Calculated properties

Compound  Method  r_V–Si (new bond in product 1) [Å]  Mayer bond order between the newly bonded V and Si atoms in the first product  Charge on V in the first product from Hirshfeld population analysis [e]  H-Cl distance (new bond, second product) [Å]  Mayer bond order of the new H-Cl bond in the second product
the gas-phase silylation VCl4 + SiHCl3 → V(SiCl3)Cl3 + HCl  ωB97X-D3(BJ)  2.42  0.91  0.27  1.28  0.99